crystal & symmetry & case & functional & remark & result \\
\hline
the reaction Co(acac)3(g) + AlH(CH3)2(g) → CoAl(s) + 11/5 CH2CCHCCH(g) + 6 CO(g) + 48/5 H2(g) & - & acac: acetylacetonate & ωB97M-V with measured sublimation enthalpies and rev-vdW-DF2's formation energy of the solid & this method missed its lab check & ΔH$_{rxn}$(298 K) 14.33 eV \\
pair of neutral Ca and Mo atoms in vacuum & - & lowest electronic state found, unrestricted calculation & scalar-relativistic ωB97M-V & unlike r2SCAN's & difference between the numbers of majority- and minority-spin electrons at 1.3 Å 2; difference between the numbers of majority- and minority-spin electrons at 1.4 Å 2; difference between the numbers of majority- and minority-spin electrons at 1.5 Å 2; difference between the numbers of majority- and minority-spin electrons at 1.6 Å 2; difference between the numbers of majority- and minority-spin electrons at 1.8 Å 2; difference between the numbers of majority- and minority-spin electrons at 2.4 Å 6 \\
amorphous-phase Si$_{2}$N$_{2}$O & - & reaction Si-O + NH3 → Si-NH2 + H-O of one molecule with one Si-O bond, single site chosen for low product energy, bond length: 1.67 Å, attacked Si coordination: 2 O + 2 N, leaving O coordination: 2 Si, bond angle at that O: 89° & r2SCAN+rVV10 & barely checked against measurements; a learned potential made the glass; probably about 0.2 eV too low, to judge by coupled cluster on molecules; a higher saddle may lie on the way & E$_{TS}$ (vs. free gas + empty glass) 2.42 eV; activation energy relative to the molecule's lowest-energy state next to the bond 1.92 eV \\
bare TiN(100) slab & - & reaction [C2H6N]* + Mo(C6H6)2 → [C2H6N]Mo(C6H6)* + C6H6 at a full inhibitor layer of bis(dimethylamino)dimethylsilane (bound by SiMe2(NMe2)2 → SiC4H12N* + C2H6N*; 1.1 per nm²), lateral cell area 1.78 nm², under 10 Pa of gas & transition-state theory on optB88-vdW//r2SCAN+rVV10 & not checked against measurements; from a constrained structure, not a true saddle; its electronic state is in doubt; the true top may be higher; with estimated vibrations & log10 of the rate constant from the adsorbed state in s⁻¹ at 250 °C -6.5 \\
the transition state in the aqueous cleavage of the Ga-N bond of Ga(OH)2(H2O)-NHGa(OH)2(H2O) (a cluster model of GaN) by water (helped by NH3) & - & 3 further explicit waters, etchant at 1 mol/L, hydrolysis; at this point: Ga-N breaks & ωB97M-V/SMD//B3LYP-D4 & - & Ga–N(leaving group) Wiberg bond index 0.14; IAO partial charge of the central Ga 1.30 e; IAO charge q(N) of the leaving atom -0.98 e \\
perovskite-structured SrTiO$_{3}$ & - & (001) film clamped to the lattice of SrRuO3, space group Cc, pseudocubic axes a ≤ b, single domain at 0 K and fixed strain & r2SCAN+rVV10 with PBEsol's Born charges and ε∞ & this method missed its lab check; a very soft mode makes the permittivity uncertain normal to the film; functionals disagree over twofold along one direction; functionals disagree on how polar it is; the cell is polar, so this may be a frozen ferroelectric's response; its symmetry isn't settled; omits the quantum motion that keeps real SrTiO3 non-polar & lowest principal value of the static dielectric constant κ 167; lower bound on the middle principal static permittivity 280; maximum principal static relative permittivity 740 \\
loss of one H atom from adsorbed SiH$_{2}$ to the surface, forming SiH* and H*, on Si-terminated TaSi$_{2}$(10$\bar{1}$2) & - & - & RPBE//rev-vdW-DF2 & not checked against measurements & ΔE$_{r}$ (each adsorbed species calculated separately) -0.21 eV \\
SrHg$_{2}$ & Imma & r2SCAN-relaxed structure, a < b < c & r2SCAN + SOC + Boltzmann transport with a constant mean free path & the same calculation in r2SCAN missed its lab check; a component's sign depends on the scattering that is assumed & 295 K ordinary Hall coeff. (low field, B along a, − for electrons, + for holes) -0.024 ×10⁻¹⁰ m³/C; weak-field ordinary Hall coefficient at 295 K with the magnetic field along the b axis 11.0 ×10⁻¹⁰ m³/C; weak-field ordinary Hall constant at 295 K for a c-axis field (positive if hole-like) -0.858 ×10⁻¹⁰ m³/C; direction-averaged ordinary low-field Hall coefficient R$_{H}$ at 295 K (negative for electrons) 3.38 ×10⁻¹⁰ m³/C \\
InGaZnO$_{4}$ in a low-density amorphous state at 5.24 g/cm³ & - & Zn atom (bonded to 4 O; 3.61 Å from the defect) at an O vacancy holding two H (charge +2; as one H on metal and a hydroxyl; the missing O was bonded to 2 Ga and 1 Zn; nearest metals Ga at 1.8 Å, Zn at 2.0 Å, Ga at 2.7 Å, Zn at 3.1 Å and Zn at 3.6 Å) & LAK on r2SCAN geometries & such values missed their lab check; a learned potential made the glass & C_Q(⁶⁷Zn) 16.4 MHz \\
Si & - & monovacancy paired with H at an interstitial site, charge 0, spin 1/2, about Cs symmetry, nucleus: Si with 4 Si at 2.35 to 2.36 Å, 3.81 Å from the atom with the most spin, mean of 2 alike & DD-PBE0 on HSE06 geometries & - & local spin population from Voronoi analysis 0.038 electrons \\
4H-SiC & - & B dopant on a C site paired with H at an interstitial site, 4H polytype, charge -1, spin 1/2, on the quasi-cubic site of C, about Cs symmetry, nucleus: Si with 3 C at 1.89 to 1.91 Å and 1 B at 1.93 Å, 2.9 Å from the atom with the most spin, mean of 2 alike & r2SCAN on HSE06 geometries & this charge is never the stable one; the isotropic part lacks core polarization & Fermi-contact hyperfine coupling a for silicon-29 -17.3 MHz; ²⁹Si dipolar hyperfine coupling T (A∥ = a$_{iso}$ + 2T) -4.80 MHz \\
amorphous multicomponent oxide with In, Ga and Zn cations in a mole ratio of 1:3:6 & - & O atom (bonded to 1 In, 1 Ga and 2 Zn; 2.73 Å from the defect) at interstitial H (charge -1; as H on metal; nearest metals Zn at 1.7 Å, In at 1.8 Å, In at 2.7 Å, Zn at 3.3 Å and In at 3.4 Å) & HSE06 on r2SCAN geometries & such values missed their lab check; a learned potential made the glass; usually not the lowest form at this charge & ¹⁷O quadrupole coupling constant (C_Q) -3.64 MHz \\
monoclinic HfO$_{2}$ & - & Mn dopant on a Hf site, M$_{tot}$ = 5 μ_B at q = +2, M$_{tot}$ = 4 μ_B at q = +1 & HISS & the spin is unsure; such values missed their lab check & 0 K emission peak width (FWHM) for capture of a CBM electron by the +2 charge state 0.50 eV \\
surface reaction Al(CH$_{3}$)$_{2}$Br* → Al(CH$_{3}$)$_{2}$* + Br* on the Al-terminated γ-TiAl(110) surface & - & - & harmonic transition-state theory on rev-vdW-DF2 & this method missed its lab check on barriers; a lower minimum than the products' lies just after the saddle & base-10 logarithm of the per-site reverse rate constant in s⁻¹ at 300 °C and unit coverages 13.0 \\
amorphous In-Zn oxide (In:Zn = 5:1) & - & In atom (with a share of the trapped electrons; neighbours O at 2.08, 2.20, 2.21 and 2.28 Å; nearest metal Zn at 2.98 Å; 2.12 Å from the defect) at an O vacancy (charge 0; the missing O was bonded to 4 In; nearest metals In at 2.0 Å, In at 2.1 Å, In at 2.3 Å, In at 2.4 Å and In at 3.5 Å) & HSE06 on r2SCAN geometries & such values missed their lab check, which had only other elements; a learned potential made the glass; it may ionize in a larger cell & ¹¹⁵In quadrupolar coupling constant C_Q -159 MHz; quadrupolar asymmetry 0.57 \\
rutile SnO$_{2}$ & P4$_{2}$/mnm & Ti dopant on a Sn site, neutral defects, 1 × 10²⁰ cm⁻³, directionally averaged & HSE06 (partly with r2SCAN force constants) + T-matrix and Boltzmann transport & the same calculation in r2SCAN missed its lab check & lattice thermal conductivity at 300 K with defect scattering from the mass difference only 42.7 W/m-K; lattice thermal conductivity at 300 K with defect scattering from force-constant changes only 42.5 W/m-K \\
an isolated pair of neutral Tc and Cs atoms & - & lowest electronic state found, head-on collision, by centre-of-mass energy & scalar-relativistic CCSD(T) & not checked against measurements & r$_{min}$(E = 1000 eV) 0.717 Å; r$_{min}$(E = 3000 eV) 0.516 Å \\
random fcc Cu$_{0.917}$Ge$_{0.083}$ alloy with an intrinsic stacking fault on (111) & - & neglecting segregation & PBEsol on r2SCAN geometries & the same calculation in r2SCAN missed its lab check & areal fault energy -11.5 mJ/m² \\
bare Ir(111) & - & N atom (bonded to N and O) of intact adsorbed N2O, coverage 0.98 per nm² & r2SCAN on r2SCAN+rVV10 geometries & at best metastable, as a reacted form is lower & Bader effective charge of nitrogen in the ground state 0.21 e; Q$_{Bader}$ of N (final state, incl. core-hole charge) -0.31 e; adsorbate Bader electron gain in the core-hole state (overstates charge transfer) 0.89 \\
NbAl$_{3}$ & I4/mmm & F at an interstitial site, P_F$_{2}$ = 1 bar, solid solution only, compounds not considered & PBEsol on rescaled r2SCAN geometries & not checked against measurements; beyond the dilute limit, so only a formal value & log10 of the fluorine solubility (atoms per host atom) at 100 °C 2.9; log10 of the fluorine solubility (atoms per host atom) at 400 °C -0.2; log10 of the fluorine solubility (atoms per host atom) at 800 °C -1.5 \\
quartz (SiO$_{2}$) & P3$_{2}$21 & Tc dopant on a Si site, charge +2, spin 1/2, about C2 symmetry, nucleus: O with 1 Si at 1.74 Å and 1 Tc at 1.74 Å, 1.74 Å from the atom with the most spin, mean of 2 alike & PBEsol on HSE06 geometries & - & ¹⁷O hyperfine coupling (A$_{xx}$ + A$_{yy}$ + A$_{zz}$)/3 -3.71 MHz; ¹⁷O anisotropic hfi parameter (A∥ − a)/2 -18.6 MHz; eQV_zz/h at the ¹⁷O nucleus -4.23 MHz; local spin population from Voronoi analysis 0.105 electrons \\
V_O near the a-HfO$_{2}$/a-InGaZnO$_{4}$ interface & - & 0.1 Å into the amorphous InGaZnO4 from interface 2, total charge +2, reaction: H in the O vacancy + H on a nearby anion → the vacancy + H2 & r2SCAN + harmonic transition-state theory & one path at one site in one model; the reactants have a lower arrangement; only H's modes are counted; no tunnelling; not checked against measurements & hydrogen-to-deuterium isotope effect on the forward reaction rate at 125 °C 2.2; hydrogen-to-deuterium isotope effect on the forward reaction rate at 400 °C 1.8 \\
(111)-oriented CoSi$_{2}$ with a bare surface ending in the atomic planes Si, Co, Si & - & W atom (bonded to 6 C, and to Si of the surface) of intact adsorbed W(CO)6, surface coverage 0.91 nm⁻² & PBEsol ΔSCF on r2SCAN+rVV10 geometries & its lab check passed, but had no case like this; partly dissociated, with a bond stretched by over 18%; its calibration, in a metal, may not carry over; at best metastable, as a reacted form is lower; less sure for a transition metal in a compound & W 4f7/2 core-level binding energy relative to E$_{F}$ (calibrated against one experimental peak) 31.39 eV \\
originally bare GaN(10$\bar{1}$0) in which 3.0 N per nm² were replaced by 3 Cl apiece & - & removal of one surface atom as GaCl3(g), 0.99 nm² supercell & HSE06//r2SCAN+rVV10 & not checked against measurements; a rebuilt layer, which a real surface needn't reach; an upper bound & lowest-energy removal cost among the sites examined, any ligands taken off the surface 2.29 eV \\